CuTa<sub>2</sub> [#69]
functional: HSE06
formation energy: 0.09 eV/atom

AgCuAu<sub>2</sub>Sc<sub>2</sub> [#139]
functional: PBEsol
longitudinal speed of sound in a polycrystal: 4.187 km/s
transverse speed of sound in a polycrystal: 2.086 km/s
elastic Debye temperature: 270.5 K

Cd<sub>3</sub>PFI<sub>2</sub> [#6]
functional: MS-PBEl
formation energy: -0.67 eV/atom

GaInNa<sub>2</sub>Te<sub>4</sub> [#121]
functional: PET-MAD-S 1.6 (machine-learned potential)
volume: 36.0 Å³/atom

AlCuPtTa [#216]
functional: MACE-MPA-0 (machine-learned potential)
volume: 15.0 Å³/atom

InRu<sub>3</sub>Ta<sub>2</sub> [#123]
functional: PET-MAD-S 1.6 (machine-learned potential)
formation energy: -0.41 eV/atom

OsRbF<sub>6</sub> [#166]
functional: MS-B86bl
formation energy: -1.97 eV/atom

Al3InSe4 [Pm-3m], +0.8% uniaxial strain along [110]
functional: r2SCAN
lowest optical phonon at the zone centre (negative if imaginary): 15.06 cm⁻¹

Co<sub>2</sub>Zn<sub>2</sub>N [#123]
functional: PBEsol+DMFT
largest lasting moment of a d shell in the paramagnet: 0.394 μB
largest instantaneous moment of a d shell: 1.441 μB
mass enhancement of the quasiparticles: 1.799

NbZrSi<sub>2</sub>O<sub>7</sub> [#5], at the lattice parameters of ZrVSi<sub>2</sub>O<sub>7</sub>
functional: PBEsol
remark: doubtful: a missing or small moment may come from starting with too little spin, or none
density of states within about 0.4 eV of the Fermi level: 0.352 states/eV per atom

Al<sub>2</sub>ZnAuY [#107]
functional: HSE06
volume: 19.1 Å³/atom

Cu2O [Fd-3m]
functional: r²SCAN+rVV10
formation energy: -0.21 eV/atom
lab value: Cu2O (Pn-3m): formation enthalpy -39.8 kcal/mol (298 K)

Ga<sub>2</sub>Cd<sub>2</sub>AuAgTe<sub>6</sub> [#1]
functional: PBEsol
remark: doubtful: it relaxed to a cell whose proportions differ from the given one's by over 8%
volume: 31.2 Å³/atom

thenardite-type silver(I) sulfate
functional: MACE-MPA-0 (machine-learned potential)
formation energy: -1.02 eV/atom
lab value: formation enthalpy -1.06 eV/atom (orthorhombic, 298 K)

ZnAuPd [#107], (001) in-plane biaxial strain of +2.25%, no out-of-plane cell relaxation
functional: HSE06
remark: without LO-TO splitting
highest zone-center phonon: 163 cm-1

GeSi7 [P-4m2], +1.5% biaxial strain in the (001) plane
functional: LDA
energy relative to the unstrained cell: 4.601 meV/atom
mean in-plane stress, positive in tension: 2.422 GPa

Ga<sub>3</sub>GdO<sub>6</sub> [#146]
functional: r²SCANh
largest spin moment on one atom: 6.917 μB
energy of mixing from Ga2O3 and Gd2O3 in the R-3c structure: 51.62 meV/atom

YZrTe [P4/nmm], on the lattice of ScZrTe
functional: HSE06
calculated band gap: 0.00 eV

SnCuAg [#187]
functional: r²SCAN+D3(BJ)
volume: 17.9 Å³/atom

NiMoZrHf [#99]
functional: PBEsol
volume: 16.8 Å³/atom

Sc<sub>2</sub>S [#194]
functional: r2SCAN
density of states within about 0.2 eV of the Fermi level: 1.611 states/eV per atom
Drude plasma energy (mean over directions): 3.227 eV
Drude plasma energy (in the basal plane): 2.902 eV
Drude plasma energy (along c): 3.795 eV
resistivity times mean free path, ρλ (mean over directions): 10.68 10⁻¹⁶ Ω m²
resistivity times mean free path, ρλ (in the basal plane): 13.29 10⁻¹⁶ Ω m²

β-krypton difluoride
functional: r²SCAN+rVV10
remark: without LO-TO splitting
highest zone-center phonon: 523 cm-1

ZnVSc<sub>2</sub>N [#123]
functional: PBEsol
bulk modulus: 132 GPa

MgCdZn3O5 [R3m]
functional: LDA
calculated band gap: 0.50 eV

Cs2GeCl4Br2 [I4/mmm]
functional: AM05
calculated smallest direct gap: 1.779 eV

Pb<sub>2</sub>GeSn [#166]
functional: vdW-DF-C09
density of states within about 0.2 eV of the Fermi level: 0.211 states/eV per atom

PbMgNa<sub>2</sub>Se<sub>4</sub> [#82], P = 1 GPa
functional: HSE06
remark: without LO-TO splitting
highest zone-center phonon: 309 cm-1

MgLaLuSiO6 [R3]
functional: PBEsol
bulk modulus: 163 GPa

wurtzite MgSe [P63mc]
functional: r2SCAN
volume: 26.3 Å³/atom

InCd<sub>2</sub>KSe<sub>4</sub> [#121]
functional: PBEsol
remark: doubtful: it relaxed to a cell whose proportions differ from the given one's by over 8%; without LO-TO splitting
highest zone-center phonon: 212 cm-1

Sb<sub>2</sub>ScAlO<sub>6</sub> [#160], [1-100], [0001] shear strain component = +2.25%
functional: r²SCAN+SOC
calculated smallest direct gap: 3.740 eV

Tl<sub>4</sub>GeSb<sub>2</sub>Te [#121]
functional: HSE06
density of states within about 0.2 eV of the Fermi level: 0.030 states/eV per atom